one fluorine atom introduced into the amorphous WN structure, arithmetic mean over the sampled cells, lowest-energy position by DFT (r2SCAN) (remark: a most stable site has a host atom moved to another place, and a lower one may have been missed; a learned potential made the glass) -> coordination number of F 4.7